Calculated properties

Within r²SCAN, an O atom (bonded to 2 In and 1 Ga; to 2 In and 2 Ga without the defect; 1.82 Å from the defect) at an O vacancy holding one H (charge +1; as H on metal; the missing O was bonded to 2 In and 2 Ga; nearest metals In at 2.2 Å, Ga at 2.4 Å, Ga at 2.4 Å, In at 2.8 Å and Ga at 3.4 Å) in amorphous In-Ga mixed oxide with a molar In-to-Ga ratio of 1:1 (remark: not checked against measurements; a learned potential made the glass; without the cell's charged background, about 0.2 eV higher per unit of positive charge; with the core hole its sign may differ) is found to have an initial-state O 1s binding-energy shift (relative to its element's mean in the defect-free film) of 0.52 eV and an initial-state O 1s binding-energy shift (relative to the same atom without the defect) of -0.04 eV. Within harmonic transition-state theory on RPBE//rev-vdW-DF2, the elementary step CHCHCHCHC* + O* → CCHCHCHC* + OH* on Ir(211) (remark: the barrier may be far too high, as the path may not begin at the reactant's lowest pose) is found to have a log10 of the forward rate constant in s⁻¹ (200 °C, per site at unit coverages) of -1.9, a log10 of the forward rate constant in s⁻¹ (300 °C, per site at unit coverages) of 0.8, a log10 of the forward rate constant in s⁻¹ (400 °C, per site at unit coverages) of 2.6 and a log10 of the backward rate constant in s⁻¹ (300 °C, per site at unit coverages) of 2.0. single Nb atom on freestanding pristine monolayer GaSe was studied in HSE06+rVV10 on r²SCAN+rVV10 geometries (remark: the same calculation in r2SCAN+rVV10 missed its lab check; the top is a crossing of two electronic states; the highest hop lies on one face, not in the crossing), where its energy relative to the free atom (at the transition state for passing through) equals -1.33 eV. The As_Si–H_i center in low quartz (SiO2) (net magnetization 1 μB (q = -1), 0 μB (q = -2), metastable geometry for q = -1) was studied in HSE (remark: one charge is never the lowest (negative U); the pair isn't bound at some charges), where its transition level above valence band (-1/-2) equals 6.34 eV and its transition level below conduction band (-1/-2) equals 1.48 eV. A Hf atom (in C8H25HfN4; bonded to 4 N, and to 2 O of the surface) of reacted Hf(NMe2)4 (turned into C8H25HfN4 (with H from the slab, on Hf and O)) on hydroxylated monoclinic HfO2(001), with 7.6 bridging OH per nm² (coverage 0.95 per nm²) was studied in PBEsol ΔSCF on r²SCAN+rVV10 geometries (remark: its lab check passed, but had no case like this; other products may be lower; less sure for a transition metal in a compound), where its core-level Hf 4f7/2 binding-energy shift (relative to the substrate's own line) equals -0.29 eV. Within r²SCAN ΔSCF, the C_Si–S_Si center in Si (charge 0, atom: Si with 1 S at 2.31 Å and 3 Si at 2.33 to 2.37 Å, 2.3 Å from the defect) (remark: such values missed their lab check; one k-point can split like atoms by about 0.3 eV; the frozen core may make Si's shifts 10 to 20% too large) is found to have a core-level Si 2p binding-energy shift (relative to the perfect crystal) of 0.85 eV, an initial-state part of the Si 2p shift (relative to the perfect crystal) of 0.88 eV and a final-state (screening) part of the Si 2p shift (relative to the perfect crystal) of -0.03 eV. N_O in amorphous In-Ga-Zn-O (In:Ga:Zn = 2:1:1) (site: O, original coordination: 2 Zn (1.99, 2.02 Å) + 2 In (2.15, 2.17 Å), Fermi level: CBM, reference states: ½N2 and ½O2) was studied in r²SCAN (remark: a learned potential made the glass; not checked against measurements, and a related check on crystals missed; one site in one model; the holes would rather be in the valence band), where its formation energy (charge +1) equals 6.17 eV. Within rev-vdW-DF2//r²SCAN+rVV10, the reaction Zr(acac)3* + F* + Hacac(g) → Zr(acac)4* + HF(g) at a top Zr atom (originally bonded to 6 F) on β-ZrF4(100) (1.54 nm² cell) (remark: not checked against measurements; a state may be metastable; crowded by its periodic images) is found to have a reaction energy of the ligand's uptake of 0.63 eV. Within LDA, tetragonal ZrO2 (P42/nmc) with Ce on 12.5% of cation sites in a layer-by-layer filling of adjacent cation planes normal to the polar phase's b axis (Zr28Ce4O64 cell at its equilibrium lattice parameters) (remark: not checked against measurements) is found to have a mean optical permittivity of 5.89. Within B2GP-PLYP-D3(BJ)//ωB97X-D3(BJ), the gas-phase dissociative electron attachment e⁻ + GeMe3(NH2) → GeMe3⁻ + NH2 (remark: not checked against measurements) is found to have a thermochemical threshold energy at 0 K of 2.62 eV. A Zn atom (with a share of the trapped electrons; neighbours O at 2.03, 2.04 and 2.13 Å; nearest metal Ga at 2.56 Å; 1.8 Å from the defect) at an O vacancy (charge 0; the missing O was bonded to 1 In, 1 Ga and 1 Zn; nearest metals Ga at 1.7 Å, Zn at 1.8 Å, In at 2.4 Å, Zn at 3.2 Å and In at 3.4 Å) in amorphous InGaZnO4 was studied in LAK on r²SCAN geometries (remark: such values missed their lab check; a learned potential made the glass), where its quadrupole coupling C_Q of ⁶⁷Zn equals 15.9 MHz and its field-gradient asymmetry η equals 0.03. the gas-phase reaction Hf(NMe2)(OH)3 → Hf(NMe2)(OH)2 + OH was studied in a collision-limit estimate on r²SCAN-D4//PBE0-D3(BJ) (remark: not checked against measurements), where its log10 of an upper bound on the high-pressure rate constant in s⁻¹ (200 °C) equals -40.7, its log10 of an upper bound on the high-pressure rate constant in s⁻¹ (300 °C) equals -30.7 and its log10 of an upper bound on the high-pressure rate constant in s⁻¹ (400 °C) equals -23.7.